formula  space group  theory  remark  elastic Debye temperature [K]
Fr2PIBr4  I4mm  PBE0  -  95.50
Rb2MgCdAs2  P-4m2  LDA  -  194.2
CrAl₂Ga₂  Fmmm, No. 69  PBEsol  -  497.4
Be₃CdS₂Se₂  R3m, No. 160  PBEsol  -  385.2
TaAuPtPd  I4̄m2, No. 119  PBEsol  -  283.3
Cs₃KRb₂Au₃F₃  Cm, No. 8  PBEsol  -  101.9
RhPt3  Pmmm  PBEsol  -  306.2
CsCaInBr₂Cl₄  C2, No. 5  PBEsol  -  123.1
CaMgBiH  P4/nmm, No. 129  HSE06  -  254.3
Ba2PbV6O18  C222  HISS  -  302.1
VZn2  P6/mmm  PBEsol  not the ground state; doubtful  492.7
Hf₂ZrAlC₄  Pmmm, No. 47  r2SCAN  -  557.8
ScPtPd₂  P4/mmm, No. 123  HSE06  -  328.6
VHf2NbC4  Pmmm  PBEsol  -  654.8
NaInSnF₆  P312, No. 149  HSE06  -  179.6
Mg₄SSe₂Te  R3m, No. 160  PBEsol  -  237.5
SiGe4C  P3m1  PBEsol  -  415.2
La₂AgMg  Amm2, No. 38  HSE06  -  176.9
CsRbAu₂  P4/mmm, No. 123  PBEsol  -  107.1
RbAg₃Te₂  P3̄m1, No. 164  PBEsol  -  123.8
Na₄BaAs₂  R3̄m, No. 166  PBEsol  -  252.7
scandium vanadate  Cmcm, No. 63  HSE06  -  549.7
BaSrTiSe₄  P2₁/m, No. 11  PBEsol  -  153.7
CaAgZn₂  R3̄m, No. 166  PBEsol  -  234.2
CuBiHfS4  Imma  PBEsol  -  268.7
Na₂AgNbO₄  I4̄2m, No. 121  GAM  -  283.1
Mg₂Zn₂S₃Te  Amm2, No. 38  PBE0+SOC  -  299.1
LaYTl₂Te₄  P2/m, No. 10  PET-MAD-S 1.6 (machine-learned potential)  -  162.4
Pd₂GeSb  Pmc2₁, No. 26  PBEsol  -  234.3
Pb2SrS3  P-3m1  PBEsol  -  251.2
Ti₂Ni₂GeSi  R3m, No. 160  PBEsol  -  541.8
Ta2ZrN3  Ima2  PBEsol  -  554.8